Calculated properties

When SiH3N(CH3)2(a) → SiH2N(CH3)2(a) + H(a) on Si-terminated t-WSi2(112) predosed to a coverage of 8.0 Cl atoms/nm² (in-plane cell area 1.24 nm²) is calculated with optB88-vdW//rev-vdW-DF2 (remark: the same calculation in rev-vdW-DF2 missed its lab check on clean surfaces' barriers; the surface itself rearranges; the layer has a lower arrangement that the search missed; may include a further rebuilding of the surface), the energy barrier for the surface reaction from the adsorbed initial state is 1.63 eV.

When an ordered monolayer of the thiol C4H10S (R-SH → RS* + H*, R = butyl, H* on a surface anion) on bare tetragonal SrTiO3(001), TiO2-ended (4.95 molecules/nm², 3 per cell) is calculated with r²SCAN+rVV10 on rev-vdW-DF2 geometries (remark: not checked against measurements; protons moved, so the layer isn't quite the equation's product), the grafting energy per molecule from the vapour onto the ungrafted surface (favourable when negative) is -1.45 eV.

When the gas-phase silylation Ni(EtCp)2 + SiH4 → Ni(EtCp)(SiH3) + EtCpH (EtCpH: 1-ethylcyclopentadiene) is calculated with transition-state theory with Eckart tunneling on PBE0-D3(BJ)//ωB97X-D3(BJ) (remark: not checked against measurements), the log₁₀[k∞(100 °C)/(cm³ molec⁻¹ s⁻¹)] is -32.9, the log₁₀[k∞(200 °C)/(cm³ molec⁻¹ s⁻¹)] is -28.8, the log₁₀[k∞(300 °C)/(cm³ molec⁻¹ s⁻¹)] is -26.1 and the log₁₀[k∞(400 °C)/(cm³ molec⁻¹ s⁻¹)] is -24.1.

We ran DD-PBE0 on HSE06 geometries on vanadium incorporated on the Si sublattice next to a C monovacancy in 4H-CSi (4H polytype, charge +2, spin 1/2, on the hexagonal site of C and the quasi-cubic site of Si, about Cs symmetry, nucleus: Si with 4 C at 1.87 to 1.89 Å, 3.11 Å from the atom with the most spin, mean of 2 alike) and found that its ∫(ρ↑ − ρ↓) dV over the atom's Voronoi cell is 0.007 electrons.